Simulation summary

InGaZnO₄ (amorphous, low density, 4.75 g/cm³), In atom (neighbours O at 2.00, 2.06, 2.09 and 2.13 Å; nearest metal In at 3.26 Å; 2.4 Å from the defect) at an O vacancy (charge +2; the missing O was bonded to 3 In and 1 Ga; nearest metals In at 2.4 Å, In at 2.6 Å, Ga at 2.7 Å, In at 3.0 Å and Zn at 3.6 Å) by LAK ΔSCF on r2SCAN geometries (remark: not checked against measurements; a learned potential made the glass; the structure isn't a minimum in HSE06; includes a lasting rearrangement of the glass; without the cell's charged background, about 0.2 eV higher per unit of positive charge) -> In 3d XPS binding energy shift vs. the mean over In atoms in the defect-free film 0.56 eV